Compound; System; Method; Remark; Result
an adlayer of atomic Si on Si-terminated tetragonal WSi2(112); 1.24 nm² cell; optB88-vdW//rev-vdW-DF2; "not checked against measurements; the surface itself rearranges; lies above a mixture of thinner and denser layers in rev-vdW-DF2"; mean formation energy per adsorbate (9.6 per nm², against SiH4(g) and H2(g)) 0.11 eV
NH on Rh(211); in-plane cell area 1.07 nm²; rev-vdW-DF2; -; "mean formation energy per adsorbate (13.1 per nm², against NH3(g) and H2(g)) 0.45 eV; mean formation energy per adsorbate (15.0 per nm², against NH3(g) and H2(g)) 0.55 eV; mean formation energy per adsorbate (16.9 per nm², against NH3(g) and H2(g)) 0.69 eV"
an adlayer of NH2 on Ir(111); 1.03 nm² cell; rev-vdW-DF2; -; "mean formation energy per adsorbate (1.0 per nm², against NH3(g) and H2(g)) -0.50 eV; mean formation energy per adsorbate (3.9 per nm², against NH3(g) and H2(g)) -0.37 eV; mean formation energy per adsorbate (5.8 per nm², against NH3(g) and H2(g)) -0.27 eV; mean formation energy per adsorbate (7.8 per nm², against NH3(g) and H2(g)) -0.20 eV; mean formation energy per adsorbate (9.7 per nm², against NH3(g) and H2(g)) -0.10 eV; mean formation energy per adsorbate (11.6 per nm², against NH3(g) and H2(g)) -0.06 eV"
NH2 on Ni(111); in-plane cell area 0.85 nm²; r²SCAN+rVV10//rev-vdW-DF2; not checked against measurements; "mean formation energy per adsorbate (1.2 per nm², against NH3(g) and H2(g)) -0.50 eV; mean formation energy per adsorbate (2.4 per nm², against NH3(g) and H2(g)) -0.53 eV; mean formation energy per adsorbate (3.5 per nm², against NH3(g) and H2(g)) -0.49 eV; mean formation energy per adsorbate (4.7 per nm², against NH3(g) and H2(g)) -0.49 eV; mean formation energy per adsorbate (7.1 per nm², against NH3(g) and H2(g)) -0.47 eV; mean formation energy per adsorbate (8.3 per nm², against NH3(g) and H2(g)) -0.48 eV"
overlayer of SiCl on Si-terminated Mo5Si3(110); in-plane cell area 1.01 nm²; rev-vdW-DF2; not checked against measurements; "mean formation energy per adsorbate (1.0 per nm², against SiH4(g), HCl(g) and H2(g)) -1.48 eV; mean formation energy per adsorbate (2.0 per nm², against SiH4(g), HCl(g) and H2(g)) -1.47 eV; mean formation energy per adsorbate (3.0 per nm², against SiH4(g), HCl(g) and H2(g)) -1.47 eV; mean formation energy per adsorbate (4.0 per nm², against SiH4(g), HCl(g) and H2(g)) -1.43 eV; mean formation energy per adsorbate (6.0 per nm², against SiH4(g), HCl(g) and H2(g)) -1.45 eV; mean formation energy per adsorbate (7.0 per nm², against SiH4(g), HCl(g) and H2(g)) -1.35 eV"
Mo3Si(110)-Si surface carrying an atomic Mo adlayer; in-plane cell area 1.35 nm²; optB88-vdW//rev-vdW-DF2; "not checked against measurements; at best metastable in rev-vdW-DF2"; mean formation energy per adsorbate (18.5 per nm², against Mo(s)) 0.47 eV
CH3O adsorbed on Ni-terminated δ-Ni2Si(100) (axes b < a < c); in-plane cell area 1.05 nm²; RPBE//rev-vdW-DF2; not checked against measurements; "mean formation energy per adsorbate (1.0 per nm², against CH4(g), H2O(g) and H2(g)) 1.06 eV; mean formation energy per adsorbate (2.9 per nm², against CH4(g), H2O(g) and H2(g)) 1.09 eV; mean formation energy per adsorbate (3.8 per nm², against CH4(g), H2O(g) and H2(g)) 1.16 eV; mean formation energy per adsorbate (5.7 per nm², against CH4(g), H2O(g) and H2(g)) 1.30 eV; mean formation energy per adsorbate (7.6 per nm², against CH4(g), H2O(g) and H2(g)) 1.40 eV; mean formation energy per adsorbate (10.5 per nm², against CH4(g), H2O(g) and H2(g)) 1.94 eV"
an adlayer of CH3O on Si-terminated hexagonal MoSi2(10-11); 1.07 nm² cell; r²SCAN+rVV10//rev-vdW-DF2; "not checked against measurements; the surface itself rearranges; at best metastable in rev-vdW-DF2"; mean formation energy per adsorbate (9.4 per nm², against CH4(g), H2O(g) and H2(g)) 0.16 eV
Ru(10-11) bearing a Cp adlayer; in-plane cell area 0.93 nm²; optB88-vdW//rev-vdW-DF2; not checked against measurements; "mean formation energy per adsorbate (1.1 per nm², against CH4(g) and H2(g)) 3.47 eV; mean formation energy per adsorbate (2.2 per nm², against CH4(g) and H2(g)) 3.52 eV; mean formation energy per adsorbate (3.2 per nm², against CH4(g) and H2(g)) 3.77 eV"
Co/Si-terminated CoSi(100) with an adlayer of Cl atoms; in-plane cell area 1.17 nm²; optB88-vdW//rev-vdW-DF2; "not checked against measurements; the surface itself rearranges"; "mean formation energy per adsorbate (8.5 per nm², against Cl2(g)) -1.73 eV; mean formation energy per adsorbate (10.2 per nm², against Cl2(g)) -1.54 eV; mean formation energy per adsorbate (11.1 per nm², against Cl2(g)) -1.42 eV; mean formation energy per adsorbate (13.7 per nm², against Cl2(g)) -1.12 eV"
SiCl(ads) on NiSi(111), mixed Ni–Si termination; in-plane cell area 1.16 nm²; optB88-vdW//rev-vdW-DF2; "not checked against measurements; the surface itself rearranges"; mean formation energy per adsorbate (5.2 per nm², against SiH4(g), HCl(g) and H2(g)) -1.36 eV
overlayer of OH on Si-terminated CoSi2(111); in-plane cell area 1.12 nm²; r²SCAN+rVV10//rev-vdW-DF2; "not checked against measurements; the surface itself rearranges"; mean formation energy per adsorbate (13.5 per nm², against H2O(g) and H2(g)) -1.20 eV